Computed values

Rh(Cd) in ordered Mg₀.₇₅Cd₀.₂₅Te in P-43m, #215 (atomically ordered alloy) was studied in DD-RSH-CAM, where its nearest-neighbour Rh–Te distance, charge state 0 equals 2.73 Å, its displacement of Rh from the lattice site in charge state 0 equals 0.01 Å, its nearest-neighbour Rh–Te distance, charge state -1 equals 2.74 Å and its displacement of Rh from the lattice site in charge state -1 equals 0.26 Å.